gas-phase reaction Al(N(CH3)2)2(Me-amd) → Al(N(CH3)2)(Me-amd) + N(CH3)2, Me-amd: N,N'-dimethylacetamidinate by a collision-limit estimate on CCSD(T)//PBE0-D3(BJ) with Lindemann falloff (remark: not checked against measurements) => upper bound on the rate constant as log10(k/s⁻¹), 300 °C, 100 Pa N₂ -15.7
gas-phase reaction Al(CH3CH(CH2)CH3)2(Me-amd) → Al(CH3CH(CH2)CH3)(Me-amd)(CH2) + CH3CHCH3, Me-amd: N,N'-dimethylacetamidinate by a collision-limit estimate on r²SCAN-D4//PBE0-D3(BJ) with Lindemann falloff (remark: not checked against measurements) => upper bound on the rate constant as log10(k/s⁻¹), 300 °C, 100 Pa N₂ -6.0
the gas-phase reaction Hdmap → CH3N(CH2)CH3 + CH3CHOH, Hdmap: 1-dimethylamino-2-propanol by a collision-limit estimate on ωB97M-V//PBE0-D3(BJ) with Lindemann falloff (remark: not checked against measurements) => upper bound on the rate constant as log10(k/s⁻¹), 300 °C, 100 Pa N₂ -9.1
gas-phase reaction HfCl3 → HfCl2 + Cl by a collision-limit estimate on ωB97M-V//PBE0-D3(BJ) with Lindemann falloff (remark: not checked against measurements; spin-contaminated) => upper bound on the rate constant as log10(k/s⁻¹), 300 °C, 100 Pa N₂ -30.4
gas-phase reaction Al(acac)(CH3)2 → Al(CH3)2 + acac, acac: acetylacetonate by a collision-limit estimate on r²SCAN-D4//PBE0-D3(BJ) with Lindemann falloff (remark: not checked against measurements) => upper bound on the rate constant as log10(k/s⁻¹), 300 °C, 100 Pa N₂ -30.3
gas-phase reaction Al(iPr-amd)Cl2 → Al(CH3CH(CH3)NC(CH3)NCHCH3)Cl2 + CH3, iPr-amd: N,N'-diisopropylacetamidinate by a collision-limit estimate on ωB97M(2)//PBE0-D3(BJ) with Lindemann falloff (remark: not checked against measurements) => upper bound on the rate constant as log10(k/s⁻¹), 300 °C, 100 Pa N₂ -11.2
gas-phase reaction Al(CH2CHCH2)(CH3)2 → AlH(CH3)2 + CH2CCH2 by transition-state theory on PBE0-D3(BJ) with Lindemann falloff (remark: the same calculation in ωB97M-V missed its lab check on main-group rates; the saddle lies below the separated products; a bond opens before this saddle, over an unknown barrier) => upper bound on the rate constant as log10(k/s⁻¹), 300 °C, 100 Pa N₂ -3.8
gas-phase reaction MoOF → MoO + F by a collision-limit estimate on CCSD(T)//PBE0-D3(BJ) with Lindemann falloff (remark: not checked against measurements) => upper bound on the rate constant as log10(k/s⁻¹), 300 °C, 100 Pa N₂ -43.2